Simulation summary

Si dangling bond with three N back-bonds and added SH near the Si₃N₄ interface on the polar faces of GaN, 1.0 Å into amorphous Si₃N₄ from interface 2 (N face, (0001̄), of GaN) by HISS (remark: one site in one model; the site was built around H, so may be tight; a lower structure may be missing; the passivant also bonds to other atoms; the passivant doesn't stay bonded at the defect; the defect moves or rebonds away from this site; not checked against measurements) → Eb (>0 bound, free SH radical reference) at midgap EF of GaN 2.81 eV